Computed values

Compound & Space group & Method & Result \\
\hline
CO$_2$ & No. 225 & r²SCAN & heat of formation 2.49 eV atom⁻¹ \\
Sn$_2$Zn$_2$Se$_3$Te & No. 123 & r²SCAN & crystallographic density D$_x$ 6.277 g/cm³; ⟨d$_{NN}$⟩ 2.867 Å; unit-cell edge length a 5.734 Å; c lattice constant 5.894 Å; mean Zn-site bond distance (CN = 6) 2.894 Å \\